Compound & Symmetry & Case & experimental value & Method & Formation energy [eV per atom] \\
\hline
FeVSbO6 & P42nm & - & - & r²SCAN+U & -2.0 \\
Cu2Cl3 & Imm2 & - & - & r²SCAN+rVV10 & -0.7 \\
Rh4Te & P4/nmm & - & - & PBE & 0.0 \\
CsCuCdSe2 & Cccm & - & - & r²SCAN+rVV10 & -0.8 \\
copper(I) sulfide (Cu2S) & P4212 & spin-unpolarized & Cu2S (phase not stated): formation enthalpy = -79 kJ/mol (298 K) & r²SCAN+rVV10 & -0.2 \\
WBeB2 & Pnma & - & - & r2SCAN & -0.2 \\
Li2La2Si3 & Cmcm & - & - & r2SCAN & -0.7 \\
niobium diselenide (NbSe2) & P63/mmc & - & - & LDA & -0.9 \\
Ra2BiI & Amm2 & - & - & r²SCAN+rVV10 & -1.4 \\
PbSn(BO3)2 & R-3 & - & - & r²SCAN+U & -2.2 \\
Ca3ZnS3Br2 & P3m1 & - & - & r2SCAN & -2.0 \\
LaPtBH & P4/nmm & - & - & r2SCAN & -0.6 \\
elpasolite K2NaScF6 & - & - & - & r2SCAN & -3.6 \\
Cs2PdBr2Cl3 & P4/mmm & - & - & HSEsol & -1.4 \\
PrMg5Pt4 & Amm2 & - & - & r2SCAN & -0.8 \\
AgMnF3 & Pnma & - & - & r2SCAN & -2.2 \\
Hg2PtI6 & P-1 & - & - & vdW-DF3-opt2 & -0.2 \\
Li5MnN4 & P-42m & - & - & r2SCAN & -0.4 \\
Li3ScCu2Ge2 & I-42d & - & - & PBE & -0.4 \\
L12 Pt3Pb & Pm-3m & - & - & r2SCAN & -0.1 \\
ZnNiMn2F8 & Immm & - & - & PBE & -2.2 \\
Pt2TlBi & P-6m2 & - & - & r2SCAN & -0.2 \\
AcCo2Ge2 & I4/mmm & - & - & r2SCAN & -0.5 \\
Y2Ir7 & R-3m & - & - & r2SCAN & -0.5 \\